DFT results

- Fe$_2$Co$_3$Ni$_2$, (100) thin film, thickness ≈ 8 Å, indices referred to the ordered cell, Mn substituted for the outermost Fe: r2SCAN calculated electronic band gap 0.00 eV
- 2H-TaSe$_2$ (space group P6$_3$/mmc, no. 194), substitutional Sn on the Ta site, 1 in every 8 substituted: rVV10 (remark: doubtful: the cell's symmetry or starting geometry may have kept it from a lower structure) electronic DOS in a window of about ±0.4 eV centered on the Fermi energy 0.655 states/eV per atom